DFT results

Task: estimate the HSE06+D3(BJ) result for the S_O substitutional defect near the interface of amorphous HfO2 on 1L WS2 (within a-HfO2, 1.3 Å beyond interface 1, first shell of 3 Hf) (remark: one site in one model; a metastable level; this method missed its lab check; includes rebonding).
Answer: vertical +1 → 0 transition level above the valence band maximum of monolayer WS2 1.31 eV, lattice relaxation energy following the vertical +1 → 0 transition 1.09 eV and configuration coordinate displacement ΔQ for the +1/0 transition 8.3 amu^½ Å